r2SCAN gives TiO(SeO4) [C2/c, no. 15] (remark: has imaginary modes) an electronic dielectric constant of 4.09, a refr. index of 2.02, an optical birefringence of 0.255, an optical reflectivity at photon energies below Eg of 0.114, an αe of 11.1 Å³ per formula unit and an ωLO,max of 1033 cm-1.
HSE06 gives LiSiBO4 [I-4, no. 82] an electronic dielectric constant of 2.57, a refr. index of 1.60, an optical birefringence of 0.008, an optical reflectivity at photon energies below Eg of 0.054 and an αe of 5.39 Å³ per formula unit.
HSE06 predicts that RbPb2Br5 [I4/mcm, no. 140] has an electronic dielectric constant of 4.44, a refr. index of 2.11, an optical birefringence of 0.249, an optical reflectivity at photon energies below Eg of 0.127 and an αe of 32.4 Å³ per formula unit.
HSE06 predicts that Ba2SrS3 [P-3m1] has an electronic dielectric constant of 4.28, a refr. index of 2.07, an optical birefringence of 0.004, an optical reflectivity at photon energies below Eg of 0.121 and an αe of 23.0 Å³ per formula unit.
r2SCAN gives LiBaB3S6 [Cc] an electronic dielectric constant of 3.98, an ionic permittivity of 2.74, a refr. index of 1.99, an optical birefringence of 0.369, an optical reflectivity at photon energies below Eg of 0.110 and an αe of 29.5 Å³ per formula unit.
HSE06 gives Sn5(PO4)6 [R-3, no. 148] an electronic dielectric constant of 2.84, a refr. index of 1.68, an optical birefringence of 0.029, an optical reflectivity at photon energies below Eg of 0.065 and an αe of 42.5 Å³ per formula unit.
r²SCAN and r²SCAN+rVV10 predicts that BaLaAgSe3 [Cmcm] has an electronic dielectric constant of 6.40, an ionic permittivity of 8.13, a refr. index of 2.53, an optical birefringence of 0.142, an optical reflectivity at photon energies below Eg of 0.188 and an αe of 26.3 Å³ per formula unit.
HSE06 gives Ni5(PO4)4 [P-1, no. 2] an electronic dielectric constant of 4.25, a refr. index of 2.06, an optical birefringence of 0.428, an optical reflectivity at photon energies below Eg of 0.120 and an αe of 35.5 Å³ per formula unit.
HSE06 predicts that Eu2BN2Br [R-3m] has an electronic dielectric constant of 4.05, a refr. index of 2.01, an optical birefringence of 0.063, an optical reflectivity at photon energies below Eg of 0.113 and an αe of 15.0 Å³ per formula unit.
r²SCAN and r²SCAN+rVV10 predicts that ZnSnSbAs [R3m, no. 160] has an electronic dielectric constant of 15.5, an ionic permittivity of 2.41, a refr. index of 3.94, an optical birefringence of 0.023, an optical reflectivity at photon energies below Eg of 0.354 and an αe of 22.0 Å³ per formula unit.
r2SCAN gives chalcopyrite CuAlS2 [I-42d] an electronic dielectric constant of 6.00, an ionic permittivity of 1.92, a refr. index of 2.45, an optical birefringence of 0.021, an optical reflectivity at photon energies below Eg of 0.177 and an αe of 11.0 Å³ per formula unit. Measurements on it find a refractive index of 2.4 (chalcopyrite).
HSE06 gives SrBiO(AsO4) [P-1, no. 2] an electronic dielectric constant of 3.48, a refr. index of 1.87, an optical birefringence of 0.127, an optical reflectivity at photon energies below Eg of 0.091 and an αe of 13.6 Å³ per formula unit.